First-principles data

[DFT-r2SCAN] Ca3HfRh4 [P4/mmm]: electron occupation of the 5d subshell per hafnium atom = 2.8, centre of gravity of the occupied Hf 5d states with respect to the Fermi energy = -2.94 eV, electron occupation of the 4d subshell per rhodium atom = 8.7, centre of gravity of the occupied Rh 4d states with respect to the Fermi energy = -1.96 eV
[DFT-r2SCAN] Sc2NbCo5Si2 [P4/mbm]: electron occupation of the 3d subshell per scandium atom = 1.9, centre of gravity of the occupied Sc 3d states with respect to the Fermi energy = -2.26 eV, electron occupation of the 4d subshell per niobium atom = 4.3, centre of gravity of the occupied Nb 4d states with respect to the Fermi energy = -2.74 eV, electron occupation of the 3d subshell per cobalt atom = 7.9, centre of gravity of the occupied Co 3d states with respect to the Fermi energy = -2.23 eV